Calculated properties

Within DFT-HSE06, Ta₄NiIr₇ (C2/m) is found to have a heat of formation of -0.75 eV/atom. Hf₂SnS₃Se₃ (P3m1) was studied in B3LYP+SOC, where its calculated band gap Eg equals 1.08 eV. Within vdW-DF3-opt1, Sr2Ag (I4/mcm) is found to have a calculated band gap Eg of 0.00 eV. Within DFT (LDA), Ca₂AlAsO₆ (Fm3̄m) is found to have a harmonic average of the effective mass of holes over crystal directions of 0.891 m_e. ordered AgI₀.₂₅Cl₀.₂₅Br₀.₅ (I4̄) was studied in DFT-PBEsol (remark: without LO-TO splitting), where its maximum zone-center phonon frequency (no LO-TO splitting) equals 181 cm-1. Within PET-OMat-S (machine-learned potential), ordered Mg₀.₄Hg₀.₂Zn₀.₄Te (R3m) is found to have a softest optical mode frequency at q = 0 (negative if unstable) of 18.50 cm-1, a κl,avg (300 K) of 2.060 W/m·K, a κph(300 K) perpendicular to the c axis of 2.628 W/m·K, a lattice thermal conductivity κL along c at 300 K of 0.923 W/m·K and a lattice thermal conductivity (κxx + κyy + κzz)/3 at 300 K with one isotope per element of 2.103 W/m·K. Within DFT-HSE06, Cs3KRb2Au3F3 (Cm) is found to have a calculated band gap Eg of 1.67 eV. Within HSE12, δ-AuSn (P63/mmc) (+0.5% uniaxial strain along [0001]) is found to have a D(E) averaged from about 0.2 eV below to about 0.2 eV above EF of 0.307 states/eV per atom, an average electron speed at the Fermi level of 11.99 10⁵ m/s, an energy relative to the unstrained structure of 0.194 meV atom⁻¹ and a uniaxial stress (+ tensile, − compressive) of 0.643 GPa. Within DFT (LDA), ordered Ge₀.₁Sn₀.₉ (R3m) (+3% equibiaxial strain in (0001)) is found to have a volume per atom of 33.3 Å^3/atom. HgZn4Se2Te3 (R3m) (-1.2% uniaxial strain along [11-20]) was studied in DFT-r2SCAN, where its softest optical mode frequency at q = 0 (negative if unstable) equals 17.52 cm-1. Ag₂Al (P6̄2m) was studied in PET-OMAD-S (machine-learned potential), where its volume per atom equals 16.1 Å^3/atom. AgMgSn (I4mm) was studied in DFT-PBEsol, where its (ρλ)_c equals 9.910 10⁻¹⁶ Ω m², its polycrystalline Poisson's ratio ν (Hill average) equals 0.412, its polycrystalline longitudinal elastic wave velocity vl equals 3.392 km s⁻¹, its vt (polycrystal) equals 1.313 km s⁻¹ and its Debye characteristic temperature from elastic data equals 161.3 K.